{"formula": "orthorhombic Hf3 Pb1", "sg": "Cmcm", "xc": "HSE06 hybrid DFT", "lowest q = 0 optical phonon frequency ν_opt (minus sign if imaginary) [cm⁻¹]": 54.54}